amorphous TiO<sub>2</sub> with 4.1 OH/nm², H2O adsorbed on a full inhibitor layer of acetylacetone (enol) (bound by Hacac + OH* → C5H7O2* + H2O; 2.0 per nm²), supercell area of 1.46 nm² / transition-state theory on r2SCAN+rVV10 (remark: this method missed its lab check on layers' densities and losses; one patch of a glass that a learned potential made) / molecular desorption activation energy from the local Arrhenius slope at 250 °C: 0.59 eV / lg(A/s⁻¹) for desorption of the undissociated molecule, T = 250 °C: 15.8 / log10 of the first-order rate constant for molecular desorption in s⁻¹ at 150 °C: 8.8 / log10 of the first-order rate constant for molecular desorption in s⁻¹ at 250 °C: 10.2 / log10 of the first-order rate constant for molecular desorption in s⁻¹ at 350 °C: 11.1 / log10 of the first-order rate constant for molecular desorption in s⁻¹ at 450 °C: 11.7
clean W(110) surface, trimethylaluminium adsorbed on a full inhibitor layer of bis(dimethylamino)dimethylsilane (bound by SiMe2(NMe2)2 → SiC4H12N* + C2H6N*; 1.3 per nm²), supercell area of 1.48 nm² / transition-state theory on rev-vdW-DF2//r2SCAN+rVV10 (remark: not checked against measurements; with estimated vibrations) / molecular desorption activation energy from the local Arrhenius slope at 250 °C: 0.34 eV / log10 of the first-order rate constant for molecular desorption in s⁻¹ at 150 °C: 11.8 / log10 of the first-order rate constant for molecular desorption in s⁻¹ at 250 °C: 12.6
amorphous SiO<sub>2</sub> with a methylated surface, used as a model of SiOCH, having 2.8 Si-CH<sub>3</sub> and 1.4 OH per square nanometer, H2O adsorbed on a full inhibitor layer of (dimethylamino)trimethylsilane (bound by SiMe3(NMe2) + H* → SiC3H9* + C2H7N; 0.7 per nm²), supercell area of 1.45 nm² / transition-state theory on ωB97M-V//r2SCAN+rVV10 (remark: r2SCAN+rVV10 missed its lab check on layers' densities and losses; one patch of a glass that a learned potential made; the slab may have a lower form) / molecular desorption activation energy from the local Arrhenius slope at 250 °C: 0.20 eV / log10 of the first-order rate constant for molecular desorption in s⁻¹ at 150 °C: 12.0 / log10 of the first-order rate constant for molecular desorption in s⁻¹ at 250 °C: 12.4 / log10 of the first-order rate constant for molecular desorption in s⁻¹ at 350 °C: 12.7 / log10 of the first-order rate constant for molecular desorption in s⁻¹ at 450 °C: 12.9
β-Si3N4(0001) with 6.0 OH and 6.0 NH per nm², carrying the product of O-H* + Ru(tmm)(CO)3 → O-Ru(CO)3(tmm·H)*, H2 adsorbed, 1.50 nm² cell / transition-state theory on HSE06-D3(BJ)//r2SCAN+rVV10 (remark: not checked against measurements; the slab has a lower form) / molecular desorption activation energy from the local Arrhenius slope at 250 °C: 0.00 eV / log10 of the first-order rate constant for molecular desorption in s⁻¹ at 150 °C: 12.7 / log10 of the first-order rate constant for molecular desorption in s⁻¹ at 250 °C: 12.7 / log10 of the first-order rate constant for molecular desorption in s⁻¹ at 350 °C: 12.7 / log10 of the first-order rate constant for molecular desorption in s⁻¹ at 450 °C: 12.7
clean Mo(110) surface, Mo(CO)6 adsorbed on a full inhibitor layer of (dimethylamino)trimethylsilane (bound by SiMe3(NMe2) → SiC5H14N* + ½ H2; 2.0 per nm²), less one molecule per cell,, supercell area of 1.54 nm² / transition-state theory on optB88-vdW//r2SCAN+rVV10 (remark: not checked against measurements; the adsorbed molecule has taken so much charge that it has all but reacted; with estimated vibrations) / molecular desorption activation energy from the local Arrhenius slope at 250 °C: 5.13 eV / log10 of the first-order rate constant for molecular desorption in s⁻¹ at 150 °C: -40.6 / log10 of the first-order rate constant for molecular desorption in s⁻¹ at 250 °C: -28.9 / log10 of the first-order rate constant for molecular desorption in s⁻¹ at 350 °C: -21.0
clean Ru(0001) surface, (2,4-dimethylpentadienyl)(ethylcyclopentadienyl)ruthenium adsorbed on a full inhibitor layer of butanal (bound by butanal → C4H7O* + ½ H2; 3.8 per nm²), less one molecule per cell,, supercell area of 1.57 nm² / transition-state theory on optB88-vdW//r2SCAN+rVV10 (remark: not checked against measurements; with estimated vibrations) / molecular desorption activation energy from the local Arrhenius slope at 250 °C: 0.86 eV / log10 of the first-order rate constant for molecular desorption in s⁻¹ at 150 °C: 8.6 / log10 of the first-order rate constant for molecular desorption in s⁻¹ at 250 °C: 10.6 / log10 of the first-order rate constant for molecular desorption in s⁻¹ at 350 °C: 11.9
TiN(111) fully covered by NH groups sitting where the next N atoms would be, RuO4 adsorbed, supercell area of 0.93 nm² / transition-state theory on optB88-vdW//r2SCAN+rVV10 (remark: not checked against measurements; a structure isn't fully relaxed; includes a rearrangement of the surface) / molecular desorption activation energy from the local Arrhenius slope at 250 °C: 2.35 eV / log10 of the first-order rate constant for molecular desorption in s⁻¹ at 150 °C: -11.6 / log10 of the first-order rate constant for molecular desorption in s⁻¹ at 250 °C: -6.2 / log10 of the first-order rate constant for molecular desorption in s⁻¹ at 350 °C: -2.6 / log10 of the first-order rate constant for molecular desorption in s⁻¹ at 450 °C: 0.0
clean Cu(111) surface, (cyclopentadienyl)tris(dimethylamido)hafnium adsorbed on a full inhibitor layer of pyridine (bound by pyridine → C5H4N* + ½ H2; 4.7 per nm²), less one molecule per cell,, supercell area of 1.48 nm² / transition-state theory on r2SCAN+rVV10 (remark: not checked against measurements; with estimated vibrations) / molecular desorption activation energy from the local Arrhenius slope at 250 °C: 0.81 eV / lg(A/s⁻¹) for desorption of the undissociated molecule, T = 250 °C: 19.1 / log10 of the first-order rate constant for molecular desorption in s⁻¹ at 150 °C: 9.4 / log10 of the first-order rate constant for molecular desorption in s⁻¹ at 250 °C: 11.3 / log10 of the first-order rate constant for molecular desorption in s⁻¹ at 350 °C: 12.6
4H-SiC(0001) surface with one OH group bonded to each topmost Si, HfCl4 adsorbed, supercell area of 0.98 nm² / transition-state theory on rev-vdW-DF2//r2SCAN+rVV10 (remark: not checked against measurements; on the hexagonally stacked one of this polytype's two terraces) / molecular desorption activation energy from the local Arrhenius slope at 250 °C: 0.79 eV / log10 of the first-order rate constant for molecular desorption in s⁻¹ at 150 °C: 8.7 / log10 of the first-order rate constant for molecular desorption in s⁻¹ at 250 °C: 10.5 / log10 of the first-order rate constant for molecular desorption in s⁻¹ at 350 °C: 11.7 / log10 of the first-order rate constant for molecular desorption in s⁻¹ at 450 °C: 12.5
m-HfO<sub>2</sub>(-111) with surface chlorine in both bridging (6.9 nm⁻²) and terminal (2.3 nm⁻²) positions, bis(cyclopentadienyl)ruthenium adsorbed, supercell area of 1.31 nm² / transition-state theory on HSE06-D3(BJ)//r2SCAN+rVV10 (remark: not checked against measurements; includes the strain of a crowded layer) / molecular desorption activation energy from the local Arrhenius slope at 250 °C: 0.50 eV / log10 of the first-order rate constant for molecular desorption in s⁻¹ at 150 °C: 10.0 / log10 of the first-order rate constant for molecular desorption in s⁻¹ at 250 °C: 11.2 / log10 of the first-order rate constant for molecular desorption in s⁻¹ at 350 °C: 12.0 / log10 of the first-order rate constant for molecular desorption in s⁻¹ at 450 °C: 12.5
amorphous Al<sub>2</sub>O<sub>3</sub> with 7.2 OH/nm², tetrakis(dimethylamido)hafnium adsorbed on a full inhibitor layer of (dimethylamino)trimethylsilane (bound by SiMe3(NMe2) + H* → SiC3H9* + C2H7N; 2.7 per nm²), supercell area of 1.11 nm² / transition-state theory on r2SCAN+rVV10 (remark: not checked against measurements; one patch of a glass that a learned potential made; the slab has a lower form; with estimated vibrations) / molecular desorption activation energy from the local Arrhenius slope at 250 °C: 0.69 eV / lg(A/s⁻¹) for desorption of the undissociated molecule, T = 250 °C: 19.1 / log10 of the first-order rate constant for molecular desorption in s⁻¹ at 150 °C: 10.9 / log10 of the first-order rate constant for molecular desorption in s⁻¹ at 250 °C: 12.5
bare Pt(111), MoO2Cl2 adsorbed on a full inhibitor layer of ethanol (bound by EtOH → C2H5O* + ½ H2; 4.2 per nm²), less one molecule per cell,, 1.67 nm² cell / transition-state theory on r2SCAN+rVV10 (remark: not checked against measurements; with estimated vibrations) / molecular desorption activation energy from the local Arrhenius slope at 400 °C: 0.98 eV / lg(A/s⁻¹) for desorption of the undissociated molecule, T = 400 °C: 16.9 / log10 of the first-order rate constant for molecular desorption in s⁻¹ at 250 °C: 7.4 / log10 of the first-order rate constant for molecular desorption in s⁻¹ at 400 °C: 9.5 / log10 of the first-order rate constant for molecular desorption in s⁻¹ at 550 °C: 10.9
Cu<sub>2</sub>O(100) slab with 5.6 bridge-bonded OH per nm² (native Cu oxide model), RuO4 adsorbed, supercell area of 1.43 nm² / transition-state theory on rev-vdW-DF2//r2SCAN+rVV10 (remark: not checked against measurements; an electron probably moves on adsorption; its electronic state is in doubt) / molecular desorption activation energy from the local Arrhenius slope at 250 °C: 1.41 eV / log10 of the first-order rate constant for molecular desorption in s⁻¹ at 150 °C: -0.8 / log10 of the first-order rate constant for molecular desorption in s⁻¹ at 250 °C: 2.4 / log10 of the first-order rate constant for molecular desorption in s⁻¹ at 350 °C: 4.6 / log10 of the first-order rate constant for molecular desorption in s⁻¹ at 450 °C: 6.1
clean C54-TiSi<sub>2</sub>(001) surface, bis(cyclopentadienyl)dimethylhafnium adsorbed, supercell area of 1.57 nm² / transition-state theory on r2SCAN+rVV10 (remark: not checked against measurements; a lower, reacted state exists; the slab has a lower form) / molecular desorption activation energy from the local Arrhenius slope at 250 °C: 1.36 eV / lg(A/s⁻¹) for desorption of the undissociated molecule, T = 250 °C: 17.8 / log10 of the first-order rate constant for molecular desorption in s⁻¹ at 150 °C: 1.5 / log10 of the first-order rate constant for molecular desorption in s⁻¹ at 250 °C: 4.7 / log10 of the first-order rate constant for molecular desorption in s⁻¹ at 350 °C: 6.7 / log10 of the first-order rate constant for molecular desorption in s⁻¹ at 450 °C: 8.2
amorphous MoO3 with 4.1 OH per nm² (a model of molybdenum's native oxide), acetylacetone (enol) adsorbed, 1.46 nm² cell / transition-state theory on optB88-vdW//r2SCAN+rVV10 (remark: not checked against measurements; a structure isn't fully relaxed; one patch of a glass that a learned potential made) / molecular desorption activation energy from the local Arrhenius slope at 250 °C: 1.01 eV / log10 of the first-order rate constant for molecular desorption in s⁻¹ at 150 °C: 6.5 / log10 of the first-order rate constant for molecular desorption in s⁻¹ at 250 °C: 8.8 / log10 of the first-order rate constant for molecular desorption in s⁻¹ at 350 °C: 10.3 / log10 of the first-order rate constant for molecular desorption in s⁻¹ at 450 °C: 11.4
amorphous Ta<sub>2</sub>O<sub>5</sub> with 4.7 OH/nm², bis(acetylacetonato)dioxomolybdenum adsorbed, supercell area of 1.27 nm² / transition-state theory on HSE06-D3(BJ)//r2SCAN+rVV10 (remark: not checked against measurements; one patch of a glass that a learned potential made; the slab has a lower form) / molecular desorption activation energy from the local Arrhenius slope at 250 °C: 2.00 eV / log10 of the first-order rate constant for molecular desorption in s⁻¹ at 150 °C: -2.2 / log10 of the first-order rate constant for molecular desorption in s⁻¹ at 250 °C: 2.3 / log10 of the first-order rate constant for molecular desorption in s⁻¹ at 350 °C: 5.4 / log10 of the first-order rate constant for molecular desorption in s⁻¹ at 450 °C: 7.6
hydroxylated m-ZrO<sub>2</sub>(-111) with 4.5 × 10¹⁴ bridging OH/cm², tetrakis(dimethylamido)zirconium adsorbed, supercell area of 1.33 nm² / transition-state theory on rev-vdW-DF2//r2SCAN+rVV10 (remark: not checked against measurements; includes a rearrangement of the surface) / molecular desorption activation energy from the local Arrhenius slope at 250 °C: 2.29 eV / log10 of the first-order rate constant for molecular desorption in s⁻¹ at 150 °C: -1.7 / log10 of the first-order rate constant for molecular desorption in s⁻¹ at 250 °C: 3.5 / log10 of the first-order rate constant for molecular desorption in s⁻¹ at 350 °C: 7.0 / log10 of the first-order rate constant for molecular desorption in s⁻¹ at 450 °C: 9.5